Computed values

At the PBEsol ΔSCF on r2SCAN+rVV10 geometries level, a surface Ga atom (bonded to 3 N, and to N of the adsorbate; 0.1 Å below the adsorbate-free surface's top heavy atom; one of 2 alike) beside intact adsorbed N2H4 on clean GaN(10-10) (at a coverage of 1.01/nm²) (remark: its lab check passed, but had no case like this; its calibration, in a metal, may not carry over) shows a binding energy Eb of the gallium 2p3/2 level with respect to the vacuum level of the surface without adsorbates (calibrated to one measured line) of 1121.87 eV. According to HSE06 ΔSCF on r2SCAN+rVV10 geometries, a surface Ga atom (bonded to 3 O, and to Cl of the adsorbate; 0.1 Å above the adsorbate-free surface's top heavy atom; Ga-O 1.77 to 1.91 Å, Ga-adsorbate Cl 2.31 Å; one of 2 alike) beside reacted HfCl4 (split into Cl3Hf (on Ga and O) and Cl (on Ga)) on bare (010) face of beta-Ga2O3 (at a coverage of 0.73/nm²) (remark: its lab check passed, but had no case like this; the surface is metastable, as it has a lower form; its calibration, in a metal, may not carry over; other products may be lower) has a binding energy Eb of the gallium 2p3/2 level with respect to the vacuum level of the surface without adsorbates (calibrated to one measured line) of 1123.33 eV.